trigonal ZnThSi2 in P-3m1 by r²SCAN -> net moment 0.00 μB per atom
tetragonal CoScC in P4_2/mmc by r²SCAN -> net moment 0.00 μB per atom
monoclinic LiGeSe2 in P2_1/c by r2SCAN+D4 -> net moment 0.00 μB per atom
tetragonal NbRhO4 in I4_1md by r²SCAN -> net moment 0.00 μB per atom
orthorhombic SnRh4Co4Mn4Sb3 in Cmmm by r²SCAN -> net moment 1.44 μB per atom
tetragonal PtBaLi in P4/nmm by r2SCAN+rVV10 -> net moment 0.00 μB per atom
Sc27GeN24 in P3m1 by r²SCAN (remark: the magnetic order is undecided) -> net moment 0.02 μB per atom
tetragonal Tl2Be15Ge15P32 in P-4 by r2SCANh -> net moment 0.00 μB per atom
tetragonal Rh2Pd2CsO8 in P4_2/m by r²SCAN (remark: the magnetic order is undecided) -> net moment 0.08 μB per atom
Li4YbZn in P-6m2 by r²SCAN -> net moment 0.00 μB per atom
rhombohedral La15TlO24 in R-3 by r²SCAN -> net moment 0.00 μB per atom
cubic Al3Na3Sb4 in I-43d by r²SCAN -> net moment 0.00 μB per atom